GaN(101̄0) surface carrying 12.2 adsorbed fluorine atoms per nm², with no adsorbates beforehand, reaction HF(g) → F(surface) + 1/2 H2(g), 0.99 nm² cell; RPBE//r2SCAN+rVV10 (remark: not checked against measurements; a rebuilt layer, which a real surface needn't reach); coverage-averaged reaction energy, 0 → this coverage -0.27 eV
gaseous [AlI3]2, name: aluminium triiodide dimer; PBE0-D3(BJ)//ωB97X-D3(BJ) (remark: not checked against measurements); IP_ad (cation rearranges during geometry optimization) 8.35 eV; vertical electron affinity 0.91 eV; adiabatic EA with rearrangement of the anion 2.31 eV; E(neutral) − E(anion) at the rearranged anion geometry 4.23 eV
the sublimation Al2I6(s) → Al2I6(g), molecular crystal, space group P21/c, 2 formula units per primitive cell; rev-vdW-DF2 (remark: this method missed its lab check on differences between like compounds; probably too high, as the crystal has no thermal expansion or disorder; a very soft mode may overstate the entropy and pressure); entropy of sublimation at 298 K and 1 bar 216 J/(mol K)
low-density a-InGaZnO₄ (ρ = 5.53 g/cm³), O atom (bonded to 2 Ga and 1 Zn; 2.48 Å from the defect) at an O vacancy holding one H (charge +1; as H on metal; the missing O was bonded to 3 Ga and 1 Zn; nearest metals Ga at 2.1 Å, Zn at 2.2 Å, Ga at 2.4 Å, Ga at 2.5 Å and Ga at 3.1 Å); r2SCAN meta-GGA (remark: such values missed their lab check; a learned potential made the glass; the structure isn't a minimum in HSE06); ¹⁷O C_Q 5.45 MHz; EFG tensor asymmetry 0.56
gas-phase reaction Al(CH3CH(CH2)CH3)3 → Al(CH3CH(CH2)CH3) + CH3CH(CH3)CH2CH2CH(CH3)CH3; rev-vdW-DF2//PBE0-D3(BJ) (remark: not checked against measurements); reaction enthalpy at 298 K 125.1 kJ mol⁻¹
clean Si(100)-p(2×2) surface with asymmetric dimers, C atom (in C2H6B; bonded to 3 H and B; one of 2 alike) of reacted BMe3 (split into C2H6B (on Si) and CH3 (on Si)), coverage 0.85 per nm²; PBEsol ΔSCF on r2SCAN+rVV10 geometries (remark: not checked against measurements; other products may be lower); core-level C 1s binding-energy shift (relative to C bonded to 3 H and B in gaseous BMe3) -0.75 eV
decomposition of adsorbed CH₂C(C)NC to adsorbed CH₂CC and adsorbed CN on Co/Si-terminated CoSi(100); harmonic transition-state theory on optB88-vdW//rev-vdW-DF2 (remark: the same calculation in rev-vdW-DF2 missed its lab check on barriers); log10 k_f(200 °C) in s⁻¹ 4.5; log10 k_f(300 °C) in s⁻¹ 6.2; log10 k_f(400 °C) in s⁻¹ 7.5; log10 of the reverse rate coefficient in s⁻¹ per surface site at 300 °C, for unit coverages of the reacting species 9.4
wurtzite AlN with Sc on 33.3% of the cation sites, with the dopants filling adjacent basal planes in turn, stress-free, Al32Sc16N48 cell, single domain; DFT-LDA; elastic stiffness coefficient c11 (Voigt notation) 310 GPa; elastic stiffness coefficient c12 (Voigt notation) 132 GPa; elastic stiffness coefficient c13 (Voigt notation) 134 GPa; elastic stiffness coefficient c33 (Voigt notation) 254 GPa; elastic stiffness coefficient c44 (Voigt notation) 70 GPa
CoAl(110) slab with Al/Co termination and a PF₃ adsorbate layer, 0.91 nm² cell; rev-vdW-DF2 (remark: a forced packing, past saturation); surface work function at 6.6 adsorbates/nm² 5.49 eV; Bader net charge per adsorbed species (mean) at 6.6/nm² -0.20 e
Y,Ta-codoped polar orthorhombic ZrO₂ (Pca2₁) with 3.12% Y and 3.12% Ta on the cation sites, stress-free, one quasi-random Zr30YTaO64 cell; HSE06 hybrid DFT; mean static dielectric constant at fixed strain 25.0; κ along the long axis a (static, fixed strain) 21.1; clamped static relative permittivity along b 27.1; static dielectric constant along the polar c axis at fixed strain 26.8
clean W(110) vs. amorphous SiO₂ with 4.1 OH/nm², initial uptake of tris(dimethylamino)silane after the inhibitor aniline (100 Pa; a full layer wherever it stays), precursor at 10 Pa; transition-state theory on rev-vdW-DF2//r2SCAN+rVV10 (no better than guessing on published processes) (remark: this method missed its lab check on sticking probabilities; first steps on ideal surfaces, not a film's selectivity; one patch of a glass that a learned potential made; the slab has a lower form; this approach missed its lab check on selectivity; uptake on W(110) is rough); log10 of the ratio of the uptake rate on W(110) to that on SiO₂ at 150 °C -3.5; log10 of the ratio of the uptake rate on W(110) to that on SiO₂ at 250 °C -2.9; log10 of the ratio of the uptake rate on W(110) to that on SiO₂ at 350 °C -2.6
the aqueous half-reaction [VOF2(HF)(H2O)2]⁺ + e⁻ ⇌ [VF3(OH)(H2O)2]; LC-ωPBE-D3(BJ)/SMD//B3LYP-D4 with no outer waters and a literature proton hydration energy (remark: the same calculation in ωB97M-V/SMD missed its lab check; the method's mean absolute error on like measurements is 0.44 V); E°_red (vs. SHE) 1.93 V
OSG network (SiCOH) of composition Si₂₇C₁₈O₄₅H₅₄ with 1.5 silicon atoms per CH3 group, reaction Si-O + HBr → Si-Br + H-O of one molecule with one Si-O bond, at one 1.62 Å bond picked as typical, with the attacked Si bonded to 4 O, and the leaving O to 2 Si at an angle of 139° to the bond; r2SCAN on r2SCAN+rVV10 geometries (remark: the same calculation in r2SCAN+rVV10 missed its lab check on reaction energies; the glass is a bond-switching model); overall reaction energy from the free gas molecule and guest-free glass to the product (negative if downhill) 0.75 eV
BaAu (space group #62), r2SCAN structure, axes b < c < a; r2SCAN meta-GGA; average Fermi velocity 4.36 ×10⁵ m/s
an isolated pair of neutral P and Rh atoms, lowest electronic state found, relative to the separate atoms; scalar-relativistic r2SCAN (remark: not checked against measurements); interatomic potential at 1.1 Å 58.48 eV; interatomic potential at 1.2 Å 34.47 eV; interatomic potential at 1.3 Å 19.71 eV; interatomic potential at 1.4 Å 10.28 eV; interatomic potential at 1.5 Å 4.382 eV; interatomic potential at 1.6 Å 0.755 eV
wurtzite GaN with Mg on 16.7% of the cation sites and Ti on 16.7% of the cation sites, stress-free, one quasi-random Ga32Mg8Ti8N48 cell, single domain; r2SCAN+rVV10 (remark: this method missed its lab check); piezoelectric strain constant d33 5.9 pm/V; piezoelectric strain constant d31 -2.5 pm/V; piezoelectric strain constant d15 -2.9 pm/V; clamped-film piezoelectric coefficient d33,f along c 3.96 pm/V